Simulation summary

BuPO3H2 adsorbed on bare Ru(0001), molecular adsorbate, areal density 0.63 nm⁻² / r²SCAN+rVV10 / deformation energy of the surface 0.05 eV / deformation energy of the adsorbate 0.17 eV / interaction energy of the deformed adsorbate and surface -2.03 eV / nonlocal dispersion term of the adsorption energy -0.70 eV
a-InGaZnO (In:Ga:Zn = 1:3:6), O atom (neighbours Zn at 1.90 Å (which has 4 O), Zn at 1.94 Å (4 O), Zn at 1.99 Å (4 O), Zn at 2.27 Å (4 O); 2.21 Å from the defect) at an O vacancy (charge +1; the missing O was bonded to 1 Ga and 3 Zn; nearest metals Zn at 1.7 Å, Zn at 2.0 Å, Zn at 2.6 Å, Ga at 2.7 Å and Ga at 3.4 Å) / HSE06 on r²SCAN geometries (remark: not checked against measurements; a learned potential made the glass; this form is never the stable one in HSE06) / isotropic ¹⁷O hyperfine coupling -70.7 MHz / principal ¹⁷O hyperfine value (smallest in size) -62.9 MHz / principal ¹⁷O hyperfine value (middle in size) -63.3 MHz / principal ¹⁷O hyperfine value (largest in size) -86.0 MHz
non-crystalline Ga2O3, Ga atom (bonded to 4 O; 2.59 Å from the defect) at an O vacancy (charge 0; the missing O was bonded to 3 Ga; nearest metals Ga at 1.1 Å, Ga at 1.7 Å, Ga at 2.6 Å, Ga at 3.1 Å and Ga at 3.5 Å) / LAK on r²SCAN geometries (remark: such values missed their lab check; a learned potential made the glass) / quadrupole coupling C_Q of ⁷¹Ga 30.5 MHz
amorphous InGaZnO4 of low density (5.53 g/cm³), O vacancy holding one H (charge 0; as H on metal; the missing O was bonded to 3 In and 1 Ga; nearest metals Ga at 1.9 Å, In at 2.6 Å, In at 2.6 Å, In at 3.2 Å and Ga at 3.2 Å) / LAK on r²SCAN geometries (remark: not checked against measurements; a learned potential made the glass; this form is never the stable one in HSE06) / standard deviation of the whole ESR pattern from In, Ga and H hyperfine splittings 475.7 mT / standard deviation of the whole ESR pattern from In, Ga and H hyperfine splittings (without the nucleus that adds most) 4.8 mT / participation ratio of the spin (as a share of a cell of about 170 atoms) 0.038
2 QL α-In2Se3 film (octahedral sides out, tetrahedral sides in) sheared from AcBbA BcCaB to AcBbA CaAbC stacking order, biaxial strain of -4%, stacking sequence read from the bottom up, capital letters denote anions / rev-vdW-DF2 (remark: not checked against measurements; a layer's own planes slip at some shifts, so it may keep its form only by symmetry; sensitive to the choice of valence shells) / energy of a shear domain wall (Frenkel-Kontorova model) 0.585 eV/nm / energy of a tensile domain wall (Frenkel-Kontorova model) 1.119 eV/nm / width of a tensile domain wall (Frenkel-Kontorova model) 7.42 nm
solid Ga(C3H9As)Br3 (C3H9As has SMILES C[As](C)C), molecular solid, P21/m, 2 f.u. per primitive cell / PBE0-D4//rev-vdW-DF2 (remark: the same calculation in rev-vdW-DF2 missed its lab check on differences between like compounds; melting and decomposition are ignored; this method overstates metal-organics' vapor pressures, on average over tenfold) / log10 of the vapor pressure in Pa (25 °C) -4.7 / log10 of the vapor pressure in Pa (100 °C) -0.6 / log10 of the vapor pressure in Pa (150 °C) 1.3 / log10 of the vapor pressure in Pa (200 °C) 2.8 / sublimation temperature at a vapor pressure of 1 Torr 448 K
a-InGaZnO (In:Ga:Zn = 4:2:3), O atom (neighbours In at 2.12 Å (which has 5 O), In at 2.16 Å (4 O), In at 2.22 Å (6 O), In at 2.47 Å (6 O); 2.79 Å from the defect) at an O vacancy (charge +1; the missing O was bonded to 3 In and 1 Zn; nearest metals Zn at 2.0 Å, In at 2.1 Å, In at 2.6 Å, In at 3.1 Å and Zn at 3.6 Å) / HSE06 on r²SCAN geometries (remark: a learned potential made the glass; it may ionize in a larger cell; this form is never the stable one in HSE06) / net s spin on the atom (in its PAW sphere) 0.014 electrons / net p spin on the atom (in its PAW sphere) 0.064 electrons
(101) surface of α-cristobalite SiO2 with a single-silanol density of 4.9 nm⁻², O atom (in Cl4HMoO; bonded to H and Mo; donating an H bond to O) of the adsorbed product of the step O-H* + MoOCl4 → O-MoCl4(OH)*, surface coverage 0.61 nm⁻² / r²SCAN ΔSCF on r²SCAN+rVV10 geometries (remark: not checked against measurements; the product may have lower forms) / core-level O 1s binding-energy shift (relative to O bonded to Mo in gaseous MoOCl4) -1.38 eV / initial-state part of the O 1s shift (relative to O bonded to Mo in gaseous MoOCl4) -0.81 eV / final-state (screening) part of the O 1s shift (relative to O bonded to Mo in gaseous MoOCl4) -0.57 eV
potassium gold germanide K4Au7Ge2 (R-3m, no. 166), cell and coordinates from the r²SCAN meta-GGA / LAK + Boltzmann transport with a constant mean free path (remark: the same calculation in r2SCAN missed its lab check) / apparent carrier density from the size of the mean Hall coefficient at 295 K 0.606 ×10²² cm⁻³ / Hall mobility at 295 K per nm of mean free path 2.43 cm²/(V s)
O vacancy near the interface in Hf0.5Zr0.5O2/SiO2/Si(001), 1.7 Å into the amorphous SiO2 from interface 3, the second interface of SiO2 with Hf0.5Zr0.5O2, at a site bonded to 2 Si, Fermi level at the VBM of Si, against O2 molecules / hybrid DFT (HSE06) (remark: one site in one model; not checked against measurements) / formation energy (charge +1) 6.66 eV / formation energy (charge 0) 5.76 eV
H interstitial in an Ru(0001)/amorphous HfO2/Ru(0001) stack, interface #1, 1.1 Å from the electrode's outermost atomic layer, 10.5×10¹³/cm² / DFT (PBEsol) (remark: one site in one model) / number of Bader electrons that the electrode gains from the defect -0.19 / Bader charge of the H atom -0.21 e
the reaction CH2C(O)CHC(CH)O* + O* → CH2C(O)CHC(C)O* + OH* on Mo(111) / rev-vdW-DF2 / C-H distance in the transition state (breaking bond) 1.42 Å / H-O distance in the transition state (forming bond) 1.35 Å / magnitude of the transition state's imaginary frequency (rigid slab) 1522 cm-1 / net Bader charge on the adsorbate in the transition state -3.28 e / zero-point correction to the forward barrier -0.15 eV